First-principles data

1. grain-boundary diffusion of Si in the bcc W Σ13 (431)[-111] symmetric tilt boundary: PBEsol (remark: the same calculation in r2SCAN missed its lab check) segregation energy from its most stable site in bulk W (negative if bound) -1.08 eV